First-principles data

- substrate-free ZrO2 film with a thickness of 8 cation layers, cut parallel to the (011) plane of the polar Pca21 crystal, c-axis polarization, 38 Å² cell, 2 H2O added to each surface, 1 H⁺ relocated from the positively poled to the negatively poled surface: r2SCAN+rVV10 (remark: not checked against measurements) polar displacement in the middle of the film as a fraction of the bulk value, along the bulk displacement direction 105 %, magnitude of the cation off-centring relative to the anions, parallel to the surface, at the centre of the film 0.207 angstrom, u_cation − u_anion at the slab center, projected on the normal pointing to the positive face 0.223 angstrom
- substrate-free HfO2 film with a thickness of 5 cation layers, cut parallel to the (111) plane of the polar Pca21 crystal, polar axis: c, cell area: 45 Å², positive face: N replaces O, negative face: H⁺ added, 1 of each per cell: r2SCAN+rVV10 (remark: not checked against measurements) polar displacement in the middle of the film as a fraction of the bulk value, along the bulk displacement direction 101 %, magnitude of the cation off-centring relative to the anions, parallel to the surface, at the centre of the film 0.227 angstrom, u_cation − u_anion at the slab center, projected on the normal pointing to the positive face 0.181 angstrom